Simulation summary

r2SCAN meta-GGA predicts that a substitutional Re impurity at the Ni site (ReNi) in nickel monoaluminide (space group #221) has a net Bader charge of rhenium of -3.80 e, a μ(Re) of 0 Bohr magnetons, a defect relaxation volume of 6.1 Å^3, a shortest Re-Al interatomic distance of 2.53 Å and a shortest Re-Ni interatomic distance of 2.88 Å.
r2SCAN meta-GGA gives Re on Mo's site in Mo2N (space group I41/amd) a net Bader charge of rhenium of 0.35 e, a μ(Re) of 0 Bohr magnetons, a defect relaxation volume of 0.1 Å^3, a shortest Re-N interatomic distance of 2.06 Å and a shortest Re-Mo interatomic distance of 2.65 Å.
r2SCAN meta-GGA predicts that interstitial Re (Re_i) diffusion in dinickel silicide (space group #62) (short axis b, intermediate axis a, long axis c) has a QTAIM charge of Re in the ground-state configuration of -0.26 e, a μ(Re) in the lowest-energy state of 0 Bohr magnetons, a defect relaxation volume in the ground state of 22.9 Å^3, a shortest Re-Si distance in the lowest-energy state of 2.41 Å and a shortest Re-Ni distance in the lowest-energy state of 2.64 Å.
r2SCAN+rVV10 gives one Re atom on free-standing single-layer 1H-MoS2 with a lone substitutional Nb on one Mo position (at the relaxed adatom position) a Q_B(Re) of 0.70 e, a Hirshfeld magnetic moment of Re of 2.67 Bohr magnetons, a total spin magnetic moment of 4 Bohr magnetons, a nearest-neighbor Re–S distance of 2.26 Å and a nearest-neighbor Re–Nb distance of 2.85 Å.
r2SCAN meta-GGA gives Re migration by the vacancy mechanism in RuSi (space group Pm-3m) (on Ru's site, paired with a vacancy of Ru) a QTAIM charge of Re in the ground-state configuration of -0.79 e, a μ(Re) in the lowest-energy state of 0 Bohr magnetons, a defect relaxation volume in the ground state of -4.8 Å^3, a shortest Re-Si distance in the lowest-energy state of 2.51 Å and a shortest Re-Ru distance in the lowest-energy state of 2.95 Å.
r2SCAN meta-GGA gives Re on Ti's site in TiSi2 (space group Fddd) a net Bader charge of rhenium of -0.60 e, a μ(Re) of 0 Bohr magnetons, a defect relaxation volume of -5.6 Å^3, a shortest Re-Si interatomic distance of 2.54 Å and a shortest Re-Ti interatomic distance of 3.20 Å.
r2SCAN meta-GGA gives interstitial Re in TiN (space group Fm-3m) a net Bader charge of rhenium of 0.48 e, a μ(Re) of 0 Bohr magnetons, a defect relaxation volume of 25.9 Å^3, a shortest Re-N interatomic distance of 1.94 Å and a shortest Re-Ti interatomic distance of 2.14 Å.
r2SCAN+rVV10 gives isolated Re atom on defective free-standing ML 1T-HfS2 (one V_S, upper S sublayer) (at the site where it settles coming from above) a Q_B(Re) of -0.32 e, a Hirshfeld magnetic moment of Re of 0.69 Bohr magnetons, a total spin magnetic moment of 1 Bohr magnetons, a nearest-neighbor Re–S distance of 2.45 Å and a nearest-neighbor Re–Hf distance of 2.48 Å.